1. rutile titanium dioxide (P42/mnm, tetragonal), Os incorporated on the Ti sublattice (Os_Ti), charge +1, spin 3/2, about D2h symmetry, nucleus: Ti with 6 O at 1.93 to 2.00 Å, 3.59 Å from the atom with the most spin, mean of 4 alike: HSE06 (remark: hardly checked against measurements for such a metal) ⁴⁷Ti Fermi contact term a_iso -0.91 MHz, axial component of the ⁴⁷Ti hyperfine tensor, (A∥ − a_iso)/2 -0.20 MHz